First-principles data

TiAg4GeS6 [P1] was studied in PET-OMAD-S (machine-learned potential), where its enthalpy of formation equals -0.44 eV per atom.
Within DFT-PBEsol, ScCsSe2 [R3m] (remark: doubtful) is found to have a hole eff. mass (directional harmonic avg.) of 0.424 m₀.
VTa2B4 [Immm] was studied in DFT-HSE06, where its computed E_g equals 0.00 eV.
Within rMS-RPBEl, Pb2CdSe3 [P-3m1] is found to have a hole eff. mass (directional harmonic avg.) of 0.375 m₀.
Hf3FeMn2Sb6 [P-31m] was studied in DFT-PBEsol, where its enthalpy of formation equals -0.23 eV per atom.
Within DFT-HSE06, MoSi2-type AlAu2 (+1% biaxial strain parallel to (001)) is found to have a V/N of 16.6 Å³ per atom.
Within vdW-DF-C09, Na4Cs4PoTe3 [I4mm] is found to have a computed minimum direct band gap of 1.989 eV.
Bi2Na2O2SSe [P4mm] was studied in rVV10 (remark: without LO-TO splitting), where its highest phonon wavenumber at q = 0 (without LO–TO splitting) equals 417 cm-1.